First-principles data

crystal  symmetry  case  method  remark  dNN(Be–O) at q = +2 [Å]  displacement of Be from the lattice site in charge state +2 [Å]  dNN(Be–O) at q = +1 [Å]  displacement of Be from the lattice site in charge state +1 [Å]  dNN(Be–O) at q = -1 [Å]  displacement of Be from the lattice site in charge state -1 [Å]
tungsten trioxide  P21/c  Be atom occupying a W lattice site  HSE06 hybrid DFT  this charge state isn't settled  1.53  1.18  1.57  0.96  1.57  0.78